Computed values

[vdW-DF2] BuSH adsorbed on bare Rh(111), undissociated, 1.01 molecules/nm² (remark: at best metastable, as a reacted form is lower in r2SCAN+rVV10): shortest interfacial S-Rh bond, adsorbate S to substrate Rh = 2.38 Å